DFT results

α-quartz SiO2 in P3221, no. 154, pair made of a P dopant on a Si site and a B dopant on a Si site, charge +1, C1 symmetry, atom: the defect's P, with 4 O as neighbours / DFT (r2SCAN) / Einstein wavenumber ν̃_E in the stiffest direction with the remaining atoms held fixed 794 1/cm / second-highest vibrational wavenumber from the single-atom partial Hessian (all other atoms frozen) 752 1/cm / lowest vibrational wavenumber from the single-atom partial Hessian (all other atoms frozen) 720 1/cm
4H-SiC, pair made of N in an interstitial position and H in an interstitial position, 4H polytype, charge +1, Cs symmetry, atom: the defect's H, with 1 C as neighbours / DFT (r2SCAN) / Einstein wavenumber ν̃_E in the stiffest direction with the remaining atoms held fixed 2895 1/cm / second-highest vibrational wavenumber from the single-atom partial Hessian (all other atoms frozen) 1473 1/cm / lowest vibrational wavenumber from the single-atom partial Hessian (all other atoms frozen) 1071 1/cm